DFT (r2SCAN) predicts that an O atom (neighbours Ga at 1.86 Å (which has 4 O), Zn at 2.01 Å (3 O), Zn at 2.04 Å (4 O), In at 2.56 Å (6 O); 2.45 Å from the defect) at an O vacancy (charge +2; the missing O was bonded to 2 Ga and 2 Zn; nearest metals Zn at 2.1 Å, Ga at 2.3 Å, Ga at 2.4 Å, Zn at 2.4 Å and Ga at 2.9 Å) in amorphous InGaZnO4 of low density (5.53 g/cm³) (remark: not checked against measurements; a learned potential made the glass; without the cell's charged background, about 0.2 eV higher per unit of positive charge; with the core hole its sign may differ) has an O 1s binding energy shift in the initial-state approximation, relative to the O mean in the pristine film of 0.23 eV and a defect-induced initial-state shift in the O 1s binding energy of the same atom of 1.03 eV.